First-principles data

crystal, space group, functional, result
Na3(H2SO4)(HSO4)3, "P1, #1", r2SCAN meta-GGA, effective electron mass at 28° to the [111] direction 0.53 m_e; effective electron mass at 19° to the [1−1−1] direction 0.56 m_e; effective electron mass at 12° to the [11−1] direction 0.59 m_e
Tl2BaO4, Fd-3m, r2SCAN meta-GGA, ΔE_hull 56 meV atom⁻¹; atomization energy per atom 3.90 eV per atom; crystallographic density Dx 8.22 g/cm3; formation energy with SOC -1.360 eV per atom